Calculated properties

ωB97M-V//r2SCAN+rVV10 gives the etch step *HfBr2 + HBr(g) → *HfBr2-Br + H (on 1 O) (HBr splitting its H-Br bond; once the site has reacted with 2 HBr) on clean monoclinic HfO2(001) surface (1.06 nm^2 surface supercell) (remark: not checked against measurements; the surface is metastable, as it has a lower form) an activation energy E_a, referenced to the adsorbed state of 0.10 eV, an E_TS relative to the separated reactants of -0.20 eV and an overall barrier (largest rise from any state to a later one) of 0.10 eV. HSE06-D3(BJ)//r2SCAN+rVV10 predicts that the etch step (*Si)GeBr3 + Br(g) → *Si• + GeBr4(g) (Br• breaking the last Ge-Si back bond, from the Ge side) on Si(111), with one H on each top Si atom (1.15 nm² cell) (remark: this method missed its lab check on barriers; a barrierless path may exist; semilocal DFT tends to lower or remove radicals' barriers; the saddle covers only a later part of the step) has an activation energy E_a, referenced to the adsorbed state of 0.41 eV and an overall activation barrier including product desorption (maximum energy increase from any state to a subsequent one) of 0.62 eV. ωB97M-V//r2SCAN+rVV10 with a CCSD(T) cluster correction predicts that the reaction N-H* + SiMe2(NMe2)2 → N-SiMe(NMe2)2* + CH4 (first ligand exchange) on β-Si3N4(0001) surface with 6.0 NH2/nm² and 6.0 NH/nm² (periodic surface cell, 1.50 nm²) (remark: r2SCAN+rVV10 missed its lab check on barriers) has an E_a (relative to the adsorbed state) of 2.71 eV, a TS energy vs. separated reactants of 2.07 eV, a reverse reaction barrier relative to the adsorbed product state of 3.51 eV and an effective energy barrier including the desorption step (largest climb from any state to any later state) of 2.71 eV. r2SCAN+rVV10 gives the reaction Ru(EtCp)(C7H8)* + H2 → RuH(C7H8)* + EtCpH on Cu2O(100) with 5.6 bridging OH per nm² (a model of copper's native oxide), carrying the product of Ru(EtCp)2 → C14H17Ru* + H* (by C-H scission, and then H2O leaves to the gas, taking the surface's OH with it) (simulation cell cross-section 1.43 nm²) (remark: not checked against measurements; the precursor's own reaction is doubtful; the reference surface relaxed to a lower form; the surface rearranged as it relaxed) an activation energy E_a referenced to the adsorbed state of 1.85 eV, an apparent activation energy relative to the separated reactants of 1.75 eV, an adsorbed-product state energy with respect to the isolated reactants of 1.64 eV, a ΔE, separated reactants → separated products of 2.47 eV and a ΔE_des (gaseous product) of 0.83 eV. rev-vdW-DF2//r2SCAN+rVV10 gives the reaction MoCl5 → MoCl5* (between the inhibitors) at a full inhibitor layer of hexanethiol (bound by HexSH → C6H13S* + ½ H2; 6.1 per nm²), less one molecule per cell, on bare W(110) slab (simulation cell cross-section 1.48 nm²) (remark: not checked against measurements; the adsorbed precursor is ionized, so this holds only at about one per cell; the inhibitors move aside, over an unknown barrier; the reference layer relaxed to a lower form; the top may be a constrained point on the way into the layer) an activation energy E_a referenced to the adsorbed state of 1.47 eV. rev-vdW-DF2//r2SCAN+rVV10 gives the etch step (*O)2SiF2 + CF2(g) → (*O)SiF2-CF2-*O (CF2 inserting into the Si-O back bond; once the site has reacted with 1 HF) on α-cristobalite SiO2(101) surface with a coverage of 4.9 F/nm² (supercell cross-section 1.63 nm²) (remark: r2SCAN+rVV10 missed its lab check on barriers) a forward barrier from the adsorbed state of 0.45 eV, an E_TS (relative to separated reactants) of 0.26 eV, a reverse barrier height of 1.05 eV and an overall energy barrier (largest rise from any state to a later one) of 0.45 eV. rev-vdW-DF2//r2SCAN+rVV10 predicts that the reaction [C5H7O2]* + Mo(PhEt)2 → [C5H7O2]Mo(PhEt)* + PhEt (Mo(PhEt)2 = bis(ethylbenzene)molybdenum) at a full inhibitor layer of acetylacetone (enol) (bound by Hacac + OH* → C5H7O2* + H2O; 3.6 per nm²) on amorphous Al2O3 with 7.2 OH per nm² (1.11 nm² cell) (remark: not checked against measurements; crowded by its periodic images; from a constrained structure, not a true saddle; one patch of a glass that a learned potential made; the slab has a lower form; the top may be a constrained point on the way into the layer; the true top may be higher) has an activation energy E_a referenced to the adsorbed state of 2.52 eV. optB88-vdW//r2SCAN+rVV10 predicts that the reaction O-H* + Ru(EtCp)2 → O-Ru(EtCp)* + EtCpH (Ru(EtCp)2 = bis(ethylcyclopentadienyl)ruthenium) on amorphous WO3 with 4.1 OH/nm² (model of the native oxide on W) (simulation cell cross-section 1.46 nm²) (remark: r2SCAN+rVV10 missed its lab check on barriers; a lower path may exist; one patch of a glass that a learned potential made) has an activation energy E_a referenced to the adsorbed state of 0.96 eV and an apparent activation energy relative to the separated reactants of -0.39 eV. r2SCAN+rVV10 gives the etch step (*Ge)(*GeCl)(*Si)SiCl + HCl(g) → (*Ge)(*GeCl)SiCl2 + *SiH (HCl breaking the Si-Si back bond) on Si0.5Ge0.5(100)-(2×1), with one Cl on each dimer atom (1.22 nm² cell) (remark: this method missed its lab check on barriers; one random arrangement of the alloy) an activation energy E_a, referenced to the adsorbed state of 1.63 eV, an E_TS relative to the separated reactants of 1.46 eV, an activation energy of the reverse reaction of 1.56 eV and an overall barrier (largest rise from any state to a later one) of 1.63 eV. rev-vdW-DF2//r2SCAN+rVV10 predicts that the reaction Ru(tmm)(CO)3 → Ru(tmm)(CO)2* + CO* (Ru(tmm)(CO)3 = tricarbonyl(trimethylenemethane)ruthenium) at a full inhibitor layer of benzenethiol (bound by PhSH → C6H5S* + ½ H2; 2.8 per nm²) on bare TiN(100) (1.78 nm² cell) (remark: not checked against measurements; a higher saddle may lie on the way; from a constrained structure, not a true saddle; its electronic state is in doubt; other bonds change too) has an activation energy E_a referenced to the adsorbed state of 1.22 eV. r2SCAN+rVV10 gives the reaction AsH3(g) → AsH2* + H* (dissociative adsorption; AsH2 goes to the Ga atom and H to the N atom) at two bonded surface atoms (bare Ga and bare N) on clean GaN(10-10) (1.32 nm² cell) (remark: this method missed its lab check on barriers; a higher saddle may lie on the way) an E_a (relative to the adsorbed state) of 0.76 eV, a TS energy vs. separated reactants of -0.11 eV and an activation energy of the reverse reaction of 2.44 eV. ωB97M-V//r2SCAN+rVV10 gives the reaction N-H* + ZrCp(NMe2)3 → N-Zr(C5H5)(NMe2)2* + HNMe2 (first ligand exchange) on NH2/H-terminated AlN(10-10), with one NH2 per surface Al and one H per surface N (periodic surface cell, 0.93 nm²) (remark: r2SCAN+rVV10 missed its lab check on barriers) an E_a (relative to the adsorbed state) of 0.99 eV, a TS energy vs. separated reactants of -0.04 eV and a reverse reaction barrier relative to the adsorbed product state of 0.35 eV.